DFT results

hydroxylated (101) surface of α-cristobalite SiO2, 4.9 OH nm⁻², all single silanols, reaction O-WF5* + N2H4 → O-WF4(NHNH2)* + HF (co-reactant's ligand exchange; following O-H* + WF6 → O-WF5* + HF; the grafted W is bonded to one O of the surface), in-plane supercell area 1.63 nm² | transition-state theory on rev-vdW-DF2//r²SCAN+rVV10 (remark: r2SCAN+rVV10 missed its lab check on barriers; a higher saddle may lie on the way; a lower path may exist; the products lie above the transition state) | log10 of the gas-surface reaction rate in s⁻¹ per free site at a reactant gas pressure of 1 Torr and 100 °C -6.8 | log10 of the gas-surface reaction rate in s⁻¹ per free site at a reactant gas pressure of 1 Torr and 200 °C -5.8 | log10 of the gas-surface reaction rate in s⁻¹ per free site at a reactant gas pressure of 1 Torr and 300 °C -5.2 | log10 of the gas-surface reaction rate in s⁻¹ per free site at a reactant gas pressure of 1 Torr and 400 °C -4.7 | log10 of the surface reaction rate constant in s⁻¹, starting from the adsorbed state, at 100 °C -5.1 | log10 of the surface reaction rate constant in s⁻¹, starting from the adsorbed state, at 200 °C -1.8
4H-SiC (space group P63mc), silver substitutional on silicon, 4H polytype, charge -1, spin 1, on the hexagonal site of Si, about C3v symmetry, nucleus: Si with 4 C at 1.84 to 1.90 Å, 1.84 Å from the atom with the most spin, mean of 6 alike | hybrid DFT (HSE06) (remark: the isotropic part lacks core polarization) | isotropic hyperfine interaction with the ²⁹Si nucleus 8.26 MHz | anisotropic HF interaction constant b for ²⁹Si (defined by A∥ = a + 2b) -0.33 MHz
amorphous InGaZnO_x (In/Ga/Zn molar ratio 2/1/3), In atom (bonded to 5 O; to 6 O without the defect; 2.56 Å from the defect) at an O vacancy (charge +2; the missing O was bonded to 2 In and 2 Zn; nearest metals In at 2.3 Å, In at 2.6 Å, Zn at 2.7 Å, Zn at 3.0 Å and Zn at 3.1 Å) | HSE06 on r²SCAN geometries (remark: such values missed their lab check, which had only other elements; a learned potential made the glass) | ¹¹⁵In quadrupole coupling C_Q (eQV_zz/h) -256 MHz
non-crystalline In-Zn oxide of metal composition In:Zn = 5:1, O atom (bonded to 2 In and 2 Zn; 3.20 Å from the defect) at interstitial H (charge +1; as a hydroxyl; nearest metals Zn at 2.5 Å, Zn at 2.5 Å, In at 2.7 Å, In at 2.7 Å and In at 2.8 Å) | HSE06 on r²SCAN geometries (remark: such values missed their lab check; a learned potential made the glass) | electric quadrupole coupling constant C_Q of the O-17 nucleus 4.36 MHz